DFT results

r2SCAN+rVV10 with HSE06 band edges gives Pd at an interstitial site (Pdᵢ) in greenockite (CdS) (remark: a lower state may be missing; less sure for a partly filled d or f shell; a charge may not be stable) a transition level ε(+/2+) measured from the VBM of 0.28 eV and a transition level ε(+/2+) measured down from the CBM of 1.95 eV.
DFT-HSE06 predicts that a P monovacancy (V_P) in cubic GaP (net spin 1 μB at charge -2 and 0 μB at charge -3) (remark: one charge is never the lowest (negative U); the same atoms are lower as another defect) has a transition level ε(3−/2−) measured from the VBM of 2.04 eV and a transition level ε(3−/2−) measured down from the CBM of 0.22 eV.
DFT-r2SCAN gives interstitial O in amorphous In-Ga-Zn-O with an In:Ga:Zn atomic ratio of 1:4:1 (at a site where it rests at charge 0 as a peroxide ion, with O bonded to Ga at 1.92 Å, Ga at 1.95 Å, and O bonded to Ga at 2.03 Å, Zn at 2.06 Å) (remark: a learned potential made the glass; not checked against measurements, and a related check on crystals missed; one site in one model; includes a lasting rearrangement of the glass) a transition level ε(2−/0) measured from the VBM of 0.91 eV.
DFT-HSE06 gives Pt at an interstitial site (Ptᵢ) in HfZrO₄ [P2₁, monoclinic] (an ordered alloy) (remark: a lower state may be missing; spin-orbit coupling matters here, and is left out; less sure for a partly filled d or f shell; the host's gap may be too narrow; this method missed its lab check) a transition level ε(2+/4+) measured from the VBM of 1.70 eV, a transition level ε(2+/4+) measured down from the CBM of 4.04 eV, a transition level ε(0/2+) measured from the VBM of 3.11 eV and a transition level ε(0/2+) measured down from the CBM of 2.63 eV.
HISS predicts that a complex of a Ti dopant on a Si site and a Be dopant on a Si site (Ti_Si–Be_Si) in 4H-SiC (on the hexagonal site of Si and the quasi-cubic site of Si, net spin 1 μB at charge -1 and 0 μB at charge -2) (remark: this method missed its lab check) has a transition level ε(2−/−) measured from the VBM of 1.38 eV and a transition level ε(2−/−) measured down from the CBM of 2.30 eV.
DFT-r2SCAN predicts that a complex of a Ga monovacancy and a Mg dopant on a Ga site (V_Ga–Mg_Ga) in α-GaN (net spin 0 μB at charge 0 and 1 μB at charge -1, in a metastable form at charge -1) (remark: the spin is unsure; this method missed its lab check) has a transition level ε(−/0) measured from the VBM of 1.26 eV and a transition level ε(−/0) measured down from the CBM of 1.11 eV.
r2SCAN with HSE06 band edges + a polaron self-interaction correction gives substitutional potassium on the zinc site in MgZn₇Se₈ [F4̄3m, #216] (an ordered alloy, on the 4b site with 4 Se neighbours at a mean 2.47 Å) (remark: may be too deep; the host's gap may be too narrow; this method missed its lab check) a transition level ε(−/0) measured from the VBM of 0.78 eV and a transition level ε(−/0) measured down from the CBM of 1.72 eV.
HISS predicts that interstitial B in α-quartz SiO2 [P3221] (net spin 0 μB at charge +1 and 1 μB at charge 0, in a metastable form at charge +1) (remark: one charge is never the lowest (negative U); this method missed its lab check) has a transition level ε(0/+) measured from the VBM of 5.36 eV and a transition level ε(0/+) measured down from the CBM of 3.62 eV.